| formula | symmetry | method | remark | result |
|---|---|---|---|---|
| Na₂Pr₄O₂Cl₉ | P2₁/m, no. 11 | r2SCAN | 4f levels left out; 4f moments left out | band gap pressure coefficient -58.4 meV/GPa; theoretical hydrostatic deformation potential of the gap (dE_g/dlnV) 2.02 eV; theoretical derivative of the smallest direct gap with respect to ln V 1.95 eV; fractional change in magnetic moment per fractional change in volume 0.03; inverse volume compressibility 34.6 GPa |
| Sr(BrO₃)₂·H₂O | C2/c, no. 15 | r2SCAN | - | band gap pressure coefficient -54.6 meV/GPa; theoretical hydrostatic deformation potential of the gap (dE_g/dlnV) 1.98 eV; theoretical derivative of the smallest direct gap with respect to ln V 1.80 eV; inverse volume compressibility 36.3 GPa |
| Na₅MnZr₂F₁₅ | Cmcm, no. 63 | r2SCAN+U | - | band gap pressure coefficient -21.8 meV/GPa; theoretical hydrostatic deformation potential of the gap (dE_g/dlnV) 1.12 eV; theoretical derivative of the smallest direct gap with respect to ln V 1.13 eV; fractional change in magnetic moment per fractional change in volume 0.01; inverse volume compressibility 51.4 GPa |
| Ag₂BeSnS₄ | I4̄, no. 82 | r2SCAN | - | band gap pressure coefficient 30.9 meV/GPa; theoretical hydrostatic deformation potential of the gap (dE_g/dlnV) -2.04 eV; theoretical derivative of the smallest direct gap with respect to ln V -2.04 eV; inverse volume compressibility 66.1 GPa |
| Y4AgBiS8 | R3m | r2SCAN+rVV10 | - | band gap pressure coefficient -39.5 meV/GPa; theoretical hydrostatic deformation potential of the gap (dE_g/dlnV) 2.51 eV; theoretical derivative of the smallest direct gap with respect to ln V 0.87 eV; inverse volume compressibility 63.7 GPa |
| NaTmS₂ | R3̄m, no. 166 | r2SCAN | 4f levels left out | band gap pressure coefficient -45.9 meV/GPa; theoretical hydrostatic deformation potential of the gap (dE_g/dlnV) 2.33 eV; theoretical derivative of the smallest direct gap with respect to ln V 1.60 eV; inverse volume compressibility 50.8 GPa |
| AuRhS2 | R-3m | r2SCAN | - | band gap pressure coefficient -3.2 meV/GPa; theoretical hydrostatic deformation potential of the gap (dE_g/dlnV) 0.34 eV; theoretical derivative of the smallest direct gap with respect to ln V 0.28 eV; inverse volume compressibility 107 GPa |
| sodium tetrahydroxyzincate (Na₂Zn(OH)₄) | P2₁/c, no. 14 | r2SCAN | - | band gap pressure coefficient 79.7 meV/GPa; theoretical hydrostatic deformation potential of the gap (dE_g/dlnV) -2.75 eV; theoretical derivative of the smallest direct gap with respect to ln V -2.76 eV; inverse volume compressibility 34.5 GPa |
| CrPTeS₃ | C2/m, no. 12 | r2SCAN+rVV10 | - | band gap pressure coefficient -114 meV/GPa; theoretical hydrostatic deformation potential of the gap (dE_g/dlnV) 2.44 eV; theoretical derivative of the smallest direct gap with respect to ln V 1.99 eV; fractional change in magnetic moment per fractional change in volume 0.13; inverse volume compressibility 21.4 GPa |
| Ba2LaGaS5 | P-1 | r2SCAN+rVV10 | - | band gap pressure coefficient -72.1 meV/GPa; theoretical hydrostatic deformation potential of the gap (dE_g/dlnV) 2.83 eV; theoretical derivative of the smallest direct gap with respect to ln V 3.11 eV; inverse volume compressibility 39.3 GPa |
| huntite CaMg₃(CO₃)₄ | - | r2SCAN | - | band gap pressure coefficient 17.4 meV/GPa; theoretical hydrostatic deformation potential of the gap (dE_g/dlnV) -1.82 eV; theoretical derivative of the smallest direct gap with respect to ln V -1.94 eV; inverse volume compressibility 105 GPa |
| Ru₃Al₂Si₃ | P1̄, no. 2 | r2SCAN | - | band gap pressure coefficient 2.7 meV/GPa; theoretical hydrostatic deformation potential of the gap (dE_g/dlnV) -0.53 eV; theoretical derivative of the smallest direct gap with respect to ln V -0.53 eV; inverse volume compressibility 198 GPa |
| Na₃Nd(BO₃)₂ | P2₁/c, no. 14 | r2SCAN | 4f levels left out | band gap pressure coefficient 83.5 meV/GPa; theoretical hydrostatic deformation potential of the gap (dE_g/dlnV) -5.52 eV; theoretical derivative of the smallest direct gap with respect to ln V -5.52 eV; inverse volume compressibility 66.1 GPa |
| C₃H₈N₄O₂ | P2₁/c, no. 14 | r2SCAN+rVV10 | - | band gap pressure coefficient -81.0 meV/GPa; theoretical hydrostatic deformation potential of the gap (dE_g/dlnV) 1.12 eV; theoretical derivative of the smallest direct gap with respect to ln V 1.08 eV; inverse volume compressibility 13.8 GPa |
| K₃La(AsO₄)₂ | P2₁, no. 4 | r2SCAN | - | band gap pressure coefficient 73.1 meV/GPa; theoretical hydrostatic deformation potential of the gap (dE_g/dlnV) -3.53 eV; theoretical derivative of the smallest direct gap with respect to ln V -3.36 eV; inverse volume compressibility 48.3 GPa |
| RaHfS₃ | Pm3̄m, no. 221 | r2SCAN+rVV10 | - | band gap pressure coefficient -19.3 meV/GPa; theoretical hydrostatic deformation potential of the gap (dE_g/dlnV) 1.61 eV; theoretical derivative of the smallest direct gap with respect to ln V 2.50 eV; inverse volume compressibility 83.4 GPa |
| BaMnMoO₆ | P312, no. 149 | r2SCAN+U | - | band gap pressure coefficient 11.2 meV/GPa; theoretical hydrostatic deformation potential of the gap (dE_g/dlnV) -1.05 eV; theoretical derivative of the smallest direct gap with respect to ln V -1.09 eV; fractional change in magnetic moment per fractional change in volume 0.31; inverse volume compressibility 93.9 GPa |
| YBCO6.5 (Ba₄Y₂Cu₆O₁₃) | Fmmm, no. 69 | r2SCAN | - | band gap pressure coefficient -0.2 meV/GPa; theoretical hydrostatic deformation potential of the gap (dE_g/dlnV) 0.02 eV; inverse volume compressibility 101 GPa |
| KTlRuF6 | I-4m2 | r2SCAN | - | band gap pressure coefficient -5.7 meV/GPa; theoretical hydrostatic deformation potential of the gap (dE_g/dlnV) 0.13 eV; theoretical derivative of the smallest direct gap with respect to ln V 0.09 eV; fractional change in magnetic moment per fractional change in volume 0.02; inverse volume compressibility 22.2 GPa |
| CaNiH3BP2O10 | C2/c | r2SCAN+U | - | band gap pressure coefficient 33.4 meV/GPa; theoretical hydrostatic deformation potential of the gap (dE_g/dlnV) -2.65 eV; theoretical derivative of the smallest direct gap with respect to ln V -2.71 eV; fractional change in magnetic moment per fractional change in volume -0.01; inverse volume compressibility 79.4 GPa |
| NH4B6PO10(OH)4·H2O | P-1 | r2SCAN+rVV10 | - | band gap pressure coefficient 140 meV/GPa; theoretical hydrostatic deformation potential of the gap (dE_g/dlnV) -2.76 eV; theoretical derivative of the smallest direct gap with respect to ln V -2.76 eV; inverse volume compressibility 19.8 GPa |
| LiTcO₄·3H₂O | P6₃mc, no. 186 | r2SCAN+rVV10 | - | band gap pressure coefficient -101 meV/GPa; theoretical hydrostatic deformation potential of the gap (dE_g/dlnV) 2.60 eV; inverse volume compressibility 25.8 GPa |
| BaAg₂SiTe₃Se | P1, no. 1 | r2SCAN+rVV10 | - | band gap pressure coefficient -135 meV/GPa; theoretical hydrostatic deformation potential of the gap (dE_g/dlnV) 3.77 eV; theoretical derivative of the smallest direct gap with respect to ln V 3.77 eV; inverse volume compressibility 27.9 GPa |
| BaLa₄Cu₅O₁₂ | P4/m, no. 83 | r2SCAN | - | band gap pressure coefficient -12.4 meV/GPa; theoretical hydrostatic deformation potential of the gap (dE_g/dlnV) 1.61 eV; theoretical derivative of the smallest direct gap with respect to ln V 1.53 eV; fractional change in magnetic moment per fractional change in volume 0.67; inverse volume compressibility 130 GPa |